{"compound": "reaction Ru(dmbd)(CO)3* → Ru(CO)3* + dmbd* on Ru/Si-terminated CsCl-type RuSi(110)", "system": "dmbd: 2,3-dimethylbutadiene", "method": "harmonic transition-state theory on RPBE//rev-vdW-DF2", "remark": "the path may rise further; only an estimate, as no saddle converged; the reactant is unbound in this method, so this means little", "log10(kf/s⁻¹) at 200 °C": 3.2, "log10(kf/s⁻¹) at 300 °C": 4.7, "log10(kf/s⁻¹) at 400 °C": 5.7}
{"compound": "amorphous In2O3", "system": "O atom (bonded to 4 In; 3.11 Å from the defect) at an O vacancy holding one H (charge -1; as H on metal; the missing O was bonded to 3 In; nearest metals In at 2.1 Å, In at 2.4 Å, In at 2.5 Å, In at 3.2 Å and In at 3.6 Å)", "method": "LAK on r2SCAN geometries", "remark": "such values missed their lab check; a learned potential made the glass; it may ionize in a larger cell; metals trap two of the electrons, and in HSE06 such forms are almost never as stable as charge +1; includes a lasting rearrangement of the glass; the sign means little, as η is near 1", "NQCC C_Q for ¹⁷O [MHz]": 1.41}